Calculated properties

[r2SCAN with a full core hole] amorphous indium gallium zinc oxide with an atomic ratio of In:Ga:Zn = 5:1:6, O atom (neighbours Zn at 1.94 Å (which has 4 O), Zn at 1.94 Å (4 O), In at 2.14 Å (6 O); 3.61 Å from the defect) at an O vacancy (charge 0; the missing O was bonded to 1 In and 3 Zn; nearest metals In at 1.8 Å, Zn at 1.9 Å, Zn at 2.1 Å, Zn at 2.7 Å and Zn at 3.7 Å), 1 eV broadening, energy scale calibrated to ZnO's measured peak (remark: such values missed their lab check; a learned potential made the glass): O K-edge onset energy (σ = 0.25 Mb) = 531.47 eV, normalized first moment of the O K-edge XAS spectrum over 528–548 eV = 538.31 eV, O K-edge NEXAFS peak position (1st of 4) = 534.0 eV, photon energy of O K-edge absorption peak 2 of 4 = 537.5 eV, O K-edge XANES peak position (peak 3 of 4) = 542.9 eV, O K-edge XANES peak energy (peak 4 of 4) = 545.4 eV
[r2SCAN with a full core hole] amorphous In-Ga-Zn oxide (In:Ga:Zn = 1:4:1), O atom (neighbours Ga at 1.94 Å (which has 4 O), Ga at 1.95 Å (4 O), Ga at 2.06 Å (5 O), Zn at 2.31 Å (5 O)), defect-free, quenched sample 1, 1 eV broadening, energy scale calibrated to ZnO's measured peak (remark: such values missed their lab check; a learned potential made the glass): O K-edge onset energy (σ = 0.25 Mb) = 533.00 eV, normalized first moment of the O K-edge XAS spectrum over 528–548 eV = 538.38 eV, O K-edge absorption peak energy (single peak) = 534.2 eV
[r2SCAN with half a core hole] amorphous Ga-Zn oxide (Ga:Zn = 1:1), O atom (neighbours Ga at 1.80 Å (which has 4 O), Zn at 1.91 Å (4 O), Zn at 1.91 Å (4 O); 3.32 Å from the defect) at an O vacancy (charge +2; the missing O was bonded to 1 Ga and 2 Zn; nearest metals Zn at 2.5 Å, Zn at 2.5 Å, Ga at 2.8 Å, Ga at 3.1 Å and Ga at 3.4 Å), 1 eV broadening, energy scale calibrated to ZnO's measured peak (remark: such values missed their lab check; a learned potential made the glass; includes a lasting rearrangement of the glass): O K-edge onset energy (σ = 0.25 Mb) = 532.20 eV, normalized first moment of the O K-edge XAS spectrum over 528–548 eV = 539.01 eV, O K-edge NEXAFS peak position (1st of 3) = 535.4 eV, photon energy of O K-edge absorption peak 2 of 3 = 538.2 eV, O K-edge XANES peak position (peak 3 of 3) = 539.8 eV
[r2SCAN with half a core hole] amorphous indium gallium zinc oxide with an atomic ratio of In:Ga:Zn = 2:3:1, O atom (neighbours Zn at 1.89 Å (which has 4 O), Ga at 2.06 Å (5 O), In at 2.12 Å (6 O), In at 2.14 Å (6 O)), defect-free, quenched sample 1, rearranged to a lower form, 1 eV broadening, energy scale calibrated to ZnO's measured peak (remark: such values missed their lab check; a learned potential made the glass): O K-edge onset energy (σ = 0.25 Mb) = 532.21 eV, normalized first moment of the O K-edge XAS spectrum over 528–548 eV = 539.27 eV, O K-edge NEXAFS peak position (1st of 2) = 534.6 eV, photon energy of O K-edge absorption peak 2 of 2 = 539.4 eV
[r2SCAN with a full core hole] amorphous oxide of In and Zn in the atomic ratio 1:1, O atom (neighbours Zn at 1.92 Å (which has 4 O), In at 2.08 Å (5 O), In at 2.10 Å (6 O), Zn at 2.41 Å (5 O)), defect-free, quenched sample 6, rearranged to a lower form, 1 eV broadening, energy scale calibrated to ZnO's measured peak (remark: such values missed their lab check; a learned potential made the glass): O K-edge onset energy (σ = 0.25 Mb) = 531.62 eV, normalized first moment of the O K-edge XAS spectrum over 528–548 eV = 538.48 eV, O K-edge NEXAFS peak position (1st of 3) = 534.5 eV, photon energy of O K-edge absorption peak 2 of 3 = 540.6 eV, O K-edge XANES peak position (peak 3 of 3) = 546.6 eV
[r2SCAN with half a core hole] amorphous indium gallium zinc oxide with an atomic ratio of In:Ga:Zn = 3:1:2, O atom (of a hydroxyl; neighbours Zn at 2.11 Å (which has 4 O), In at 2.17 Å (5 O), In at 2.34 Å (6 O); H at 0.980 Å; 0.98 Å from the defect) at interstitial H (charge +1; as a hydroxyl; nearest metals Zn at 2.4 Å, In at 2.5 Å, Zn at 2.7 Å, In at 2.8 Å and Ga at 2.8 Å), 1 eV broadening, energy scale calibrated to ZnO's measured peak (remark: such values missed their lab check; a learned potential made the glass): O K-edge onset energy (σ = 0.25 Mb) = 533.64 eV, normalized first moment of the O K-edge XAS spectrum over 528–548 eV = 539.45 eV, O K-edge absorption peak energy (single peak) = 538.9 eV
[LAK with a full core hole on r2SCAN geometries] amorphous oxide of In and Zn in the atomic ratio 1:5, O atom (neighbours Zn at 1.92 Å (which has 4 O), Zn at 1.98 Å (4 O), In at 2.18 Å (6 O), In at 2.20 Å (6 O)), defect-free, quenched sample 1, 1 eV broadening, energy scale calibrated to ZnO's measured peak (remark: such values missed their lab check; a learned potential made the glass): O K-edge onset energy (σ = 0.25 Mb) = 531.76 eV, normalized first moment of the O K-edge XAS spectrum over 528–548 eV = 538.47 eV, O K-edge NEXAFS peak position (1st of 2) = 534.5 eV, photon energy of O K-edge absorption peak 2 of 2 = 538.0 eV
[r2SCAN with half a core hole] amorphous In-Ga oxide (In:Ga = 1:1), O atom (neighbours Ga at 1.93 Å (which has 6 O), In at 2.09 Å (5 O), In at 2.12 Å (6 O)), defect-free, quenched sample 5, 1 eV broadening, energy scale calibrated to ZnO's measured peak (remark: such values missed their lab check; a learned potential made the glass): O K-edge onset energy (σ = 0.25 Mb) = 531.28 eV, normalized first moment of the O K-edge XAS spectrum over 528–548 eV = 538.65 eV, O K-edge NEXAFS peak position (1st of 3) = 533.3 eV, photon energy of O K-edge absorption peak 2 of 3 = 534.8 eV, O K-edge XANES peak position (peak 3 of 3) = 541.3 eV
[r2SCAN with a full core hole] amorphous indium gallium zinc oxide with an atomic ratio of In:Ga:Zn = 4:1:1, O atom (of a hydroxyl; neighbours In at 2.09 Å (which has 6 O), In at 2.19 Å (5 O); H at 0.976 Å; 0.98 Å from the defect) at interstitial H (charge +1; as a hydroxyl; nearest metals Zn at 2.5 Å, In at 2.6 Å, In at 2.6 Å, In at 3.3 Å and Zn at 3.4 Å), 1 eV broadening, energy scale calibrated to ZnO's measured peak (remark: such values missed their lab check; a learned potential made the glass): O K-edge onset energy (σ = 0.25 Mb) = 533.23 eV, normalized first moment of the O K-edge XAS spectrum over 528–548 eV = 539.21 eV, O K-edge NEXAFS peak position (1st of 2) = 535.9 eV, photon energy of O K-edge absorption peak 2 of 2 = 538.7 eV
[r2SCAN with a full core hole] amorphous oxide of In and Ga in the atomic ratio 2:1, O atom (neighbours Ga at 1.87 Å (which has 5 O), In at 2.07 Å (6 O), In at 2.07 Å (5 O)), defect-free, quenched sample 8, 1 eV broadening, energy scale calibrated to ZnO's measured peak (remark: such values missed their lab check; a learned potential made the glass): O K-edge onset energy (σ = 0.25 Mb) = 532.17 eV, normalized first moment of the O K-edge XAS spectrum over 528–548 eV = 538.89 eV, O K-edge NEXAFS peak position (1st of 3) = 534.0 eV, photon energy of O K-edge absorption peak 2 of 3 = 540.8 eV, O K-edge XANES peak position (peak 3 of 3) = 544.9 eV
[r2SCAN with a full core hole] amorphous indium gallium zinc oxide with an atomic ratio of In:Ga:Zn = 1:3:6, O atom (neighbours Zn at 1.92 Å (which has 3 O), Zn at 1.96 Å (4 O), Zn at 2.03 Å (3 O), In at 2.35 Å (5 O); 2.66 Å from the defect) at an O vacancy (charge 0; the missing O was bonded to 1 Ga and 3 Zn; nearest metals Zn at 1.4 Å, Ga at 1.6 Å, Zn at 2.4 Å, Zn at 2.6 Å and Zn at 3.3 Å), 1 eV broadening, energy scale calibrated to ZnO's measured peak (remark: such values missed their lab check; a learned potential made the glass; includes a lasting rearrangement of the glass): O K-edge onset energy (σ = 0.25 Mb) = 531.62 eV, normalized first moment of the O K-edge XAS spectrum over 528–548 eV = 538.45 eV, O K-edge NEXAFS peak position (1st of 3) = 534.4 eV, photon energy of O K-edge absorption peak 2 of 3 = 538.1 eV, O K-edge XANES peak position (peak 3 of 3) = 544.3 eV
[r2SCAN with half a core hole] amorphous oxide of Ga and Zn in the atomic ratio 1:2, O atom (neighbours Ga at 1.86 Å (which has 4 O), Ga at 1.91 Å (4 O), Zn at 2.05 Å (4 O), Zn at 2.05 Å (4 O); 3.43 Å from the defect) at an O vacancy (charge +2; the missing O was bonded to 1 Ga and 2 Zn; nearest metals Zn at 2.5 Å, Zn at 2.5 Å, Ga at 2.9 Å, Ga at 3.1 Å and Ga at 3.4 Å), 1 eV broadening, energy scale calibrated to ZnO's measured peak (remark: such values missed their lab check; a learned potential made the glass; includes a lasting rearrangement of the glass): O K-edge onset energy (σ = 0.25 Mb) = 532.89 eV, normalized first moment of the O K-edge XAS spectrum over 528–548 eV = 539.54 eV, O K-edge NEXAFS peak position (1st of 2) = 535.6 eV, photon energy of O K-edge absorption peak 2 of 2 = 538.2 eV
[r2SCAN with a full core hole] amorphous oxide of In and Zn in the atomic ratio 1:2, O atom (neighbours Zn at 2.00 Å (which has 4 O), Zn at 2.03 Å (5 O), In at 2.13 Å (5 O), In at 2.19 Å (5 O)), defect-free, quenched sample 3, 1 eV broadening, energy scale calibrated to ZnO's measured peak (remark: such values missed their lab check; a learned potential made the glass): O K-edge onset energy (σ = 0.25 Mb) = 531.57 eV, normalized first moment of the O K-edge XAS spectrum over 528–548 eV = 538.67 eV, O K-edge NEXAFS peak position (1st of 3) = 533.4 eV, photon energy of O K-edge absorption peak 2 of 3 = 539.0 eV, O K-edge XANES peak position (peak 3 of 3) = 546.2 eV
[r2SCAN with half a core hole] amorphous oxide of In and Zn in the atomic ratio 5:1, O atom (neighbours Zn at 2.02 Å (which has 5 O), In at 2.14 Å (6 O), In at 2.24 Å (5 O), In at 2.29 Å (5 O)), defect-free, quenched sample 4, 1 eV broadening, energy scale calibrated to ZnO's measured peak (remark: such values missed their lab check; a learned potential made the glass): O K-edge onset energy (σ = 0.25 Mb) = 531.46 eV, normalized first moment of the O K-edge XAS spectrum over 528–548 eV = 538.18 eV, O K-edge NEXAFS peak position (1st of 3) = 533.5 eV, photon energy of O K-edge absorption peak 2 of 3 = 537.4 eV, O K-edge XANES peak position (peak 3 of 3) = 541.5 eV
[LAK with a full core hole on r2SCAN geometries] amorphous In-Ga-Zn oxide (In:Ga:Zn = 2:1:3), O atom (neighbours Zn at 1.91 Å (which has 4 O), Zn at 1.93 Å (4 O), Zn at 1.96 Å (4 O); 3.11 Å from the defect) at an O vacancy (charge +2; the missing O was bonded to 2 In and 2 Zn; nearest metals Zn at 1.8 Å, In at 2.6 Å, Zn at 2.6 Å, In at 2.7 Å and In at 3.4 Å), 1 eV broadening, energy scale calibrated to ZnO's measured peak (remark: such values missed their lab check; a learned potential made the glass; includes a lasting rearrangement of the glass): O K-edge onset energy (σ = 0.25 Mb) = 531.33 eV, normalized first moment of the O K-edge XAS spectrum over 528–548 eV = 538.47 eV, O K-edge NEXAFS peak position (1st of 3) = 533.2 eV, photon energy of O K-edge absorption peak 2 of 3 = 536.0 eV, O K-edge XANES peak position (peak 3 of 3) = 543.0 eV
[r2SCAN with a full core hole] amorphous indium gallium zinc oxide with an atomic ratio of In:Ga:Zn = 3:1:1, O atom (neighbours In at 1.99 Å (which has 4 O), In at 2.12 Å (5 O), In at 2.13 Å (6 O)), defect-free, quenched sample 6, 1 eV broadening, energy scale calibrated to ZnO's measured peak (remark: such values missed their lab check; a learned potential made the glass): O K-edge onset energy (σ = 0.25 Mb) = 531.15 eV, normalized first moment of the O K-edge XAS spectrum over 528–548 eV = 538.39 eV, O K-edge NEXAFS peak position (1st of 3) = 533.8 eV, photon energy of O K-edge absorption peak 2 of 3 = 537.9 eV, O K-edge XANES peak position (peak 3 of 3) = 545.4 eV
[r2SCAN with a full core hole] low-density non-crystalline InGaZnO₄ (mass density 4.75 g/cm³), O atom (neighbours Ga at 1.81 Å (which has 4 O), Ga at 1.85 Å (4 O), Zn at 1.96 Å (4 O)), defect-free, quenched sample 5, 1 eV broadening, energy scale calibrated to ZnO's measured peak (remark: such values missed their lab check; a learned potential made the glass): O K-edge onset energy (σ = 0.25 Mb) = 532.86 eV, normalized first moment of the O K-edge XAS spectrum over 528–548 eV = 538.76 eV, O K-edge NEXAFS peak position (1st of 2) = 535.4 eV, photon energy of O K-edge absorption peak 2 of 2 = 538.2 eV
[LAK with a full core hole on r2SCAN geometries] amorphous indium gallium zinc oxide with an atomic ratio of In:Ga:Zn = 1:2:1, O atom (neighbours Ga at 1.85 Å (which has 4 O), Ga at 1.86 Å (4 O), Zn at 2.03 Å (4 O); 3.43 Å from the defect) at an O vacancy (charge 0; the missing O was bonded to 1 In, 1 Ga and 1 Zn; nearest metals In at 1.3 Å, Ga at 1.7 Å, Zn at 3.2 Å, In at 3.4 Å and Zn at 3.5 Å), 1 eV broadening, energy scale calibrated to ZnO's measured peak (remark: such values missed their lab check; a learned potential made the glass; includes a lasting rearrangement of the glass): O K-edge onset energy (σ = 0.25 Mb) = 532.42 eV, normalized first moment of the O K-edge XAS spectrum over 528–548 eV = 538.57 eV, O K-edge NEXAFS peak position (1st of 2) = 534.0 eV, photon energy of O K-edge absorption peak 2 of 2 = 538.4 eV
[r2SCAN with a full core hole] amorphous oxide of Ga and Zn in the atomic ratio 1:5, O atom (neighbours Ga at 1.89 Å (which has 4 O), Zn at 1.89 Å (3 O), Zn at 2.01 Å (4 O), Zn at 2.06 Å (4 O)), defect-free, quenched sample 2, 1 eV broadening, energy scale calibrated to ZnO's measured peak (remark: such values missed their lab check; a learned potential made the glass): O K-edge onset energy (σ = 0.25 Mb) = 532.51 eV, normalized first moment of the O K-edge XAS spectrum over 528–548 eV = 538.96 eV, O K-edge NEXAFS peak position (1st of 3) = 534.4 eV, photon energy of O K-edge absorption peak 2 of 3 = 537.9 eV, O K-edge XANES peak position (peak 3 of 3) = 543.0 eV
[r2SCAN with a full core hole] amorphous indium gallium zinc oxide with an atomic ratio of In:Ga:Zn = 5:1:3, random O atom, defect-free (remark: such values missed their lab check; a learned potential made the glass): photon energy at which the O K-edge absorption cross-section rises to 0.25 Mb (mean of 48 sites, 1 eV broadening, calibrated on the experimental ZnO peak) = 531.77 eV, lowest site-resolved O K-edge NEXAFS onset (48 sites, threshold of 0.25 Mb, spectra broadened by 1 eV and calibrated to the experimental peak of ZnO) = 530.94 eV, upper end of the range of oxygen K-edge onsets across 48 sites (defined at 0.25 Mb, 1 eV spectral broadening, energy axis calibrated with the measured ZnO peak) = 533.12 eV, spread (1 s.d.) of the X-ray absorption onset at the oxygen K edge among 48 sites = 0.45 eV, mean O K-edge absorption threshold energy over the 6 sites coordinated to 2 In and 1 Ga (defined at 0.25 Mb, 1 eV broadening, energy axis calibrated on the measured ZnO peak) = 531.94 eV
[LAK with a full core hole on r2SCAN geometries] amorphous indium gallium zinc oxide with an atomic ratio of In:Ga:Zn = 2:1:2, random O atom, defect-free (remark: such values missed their lab check; a learned potential made the glass): photon energy at which the O K-edge absorption cross-section rises to 0.25 Mb (mean of 56 sites, 1 eV broadening, calibrated on the experimental ZnO peak) = 531.90 eV, lowest site-resolved O K-edge NEXAFS onset (56 sites, threshold of 0.25 Mb, spectra broadened by 1 eV and calibrated to the experimental peak of ZnO) = 530.90 eV, upper end of the range of oxygen K-edge onsets across 56 sites (defined at 0.25 Mb, 1 eV spectral broadening, energy axis calibrated with the measured ZnO peak) = 532.96 eV, spread (1 s.d.) of the X-ray absorption onset at the oxygen K edge among 56 sites = 0.52 eV, mean O K-edge absorption threshold energy over the 5 sites coordinated to 2 Ga and 1 Zn (defined at 0.25 Mb, 1 eV broadening, energy axis calibrated on the measured ZnO peak) = 532.56 eV
[LAK with a full core hole on r2SCAN geometries] amorphous Ga-Zn oxide (Ga:Zn = 5:1), O atom (neighbours Ga at 1.84 Å (which has 4 O), Ga at 1.88 Å (5 O), Ga at 1.94 Å (4 O)), defect-free, quenched sample 1, 1 eV broadening, energy scale calibrated to ZnO's measured peak (remark: such values missed their lab check; a learned potential made the glass): O K-edge onset energy (σ = 0.25 Mb) = 532.98 eV, normalized first moment of the O K-edge XAS spectrum over 528–548 eV = 538.87 eV, O K-edge NEXAFS peak position (1st of 3) = 534.5 eV, photon energy of O K-edge absorption peak 2 of 3 = 536.4 eV, O K-edge XANES peak position (peak 3 of 3) = 539.3 eV
[LAK with a full core hole on r2SCAN geometries] amorphous Ga₂O₃, O atom (neighbours Ga at 1.83 Å (which has 4 O), Ga at 1.85 Å (4 O), Ga at 1.86 Å (5 O); 2.79 Å from the defect) at an O vacancy (charge +2; the missing O was bonded to 2 Ga; nearest metals Ga at 2.5 Å, Ga at 2.9 Å, Ga at 3.2 Å, Ga at 3.4 Å and Ga at 3.6 Å), 1 eV broadening, energy scale calibrated to ZnO's measured peak (remark: such values missed their lab check; a learned potential made the glass; includes a lasting rearrangement of the glass): O K-edge onset energy (σ = 0.25 Mb) = 533.39 eV, normalized first moment of the O K-edge XAS spectrum over 528–548 eV = 538.93 eV, O K-edge NEXAFS peak position (1st of 3) = 534.9 eV, photon energy of O K-edge absorption peak 2 of 3 = 537.3 eV, O K-edge XANES peak position (peak 3 of 3) = 541.3 eV
[r2SCAN with half a core hole] amorphous oxide of In and Zn in the atomic ratio 1:3, O atom (neighbours Zn at 1.92 Å (which has 4 O), Zn at 1.95 Å (4 O), Zn at 2.02 Å (4 O), In at 2.15 Å (6 O)), defect-free, quenched sample 6, 1 eV broadening, energy scale calibrated to ZnO's measured peak (remark: such values missed their lab check; a learned potential made the glass): O K-edge onset energy (σ = 0.25 Mb) = 531.88 eV, normalized first moment of the O K-edge XAS spectrum over 528–548 eV = 538.79 eV, O K-edge NEXAFS peak position (1st of 2) = 534.0 eV, photon energy of O K-edge absorption peak 2 of 2 = 538.4 eV